Simulation summary

| compound | case | functional | remark | infrared intensity per cell for polarization perpendicular to the surface [km/mol] |
|---|---|---|---|---|
| α-cristobalite SiO2(101) with 4.9 single silanols per nm² | band of the Si-O stretch of O bonded to Si and Zn (one mode per cell) at the reacting site after the step O-SiMe3* + ZnEt2 → O-ZnEt* + SiMe3Et (earlier: SiMe3(NMe2) binds at O-H and loses NMe2 as HNMe2), 1.6 nm² cell | rev-vdW-DF2 | not checked against measurements; the product may have lower forms | 180 |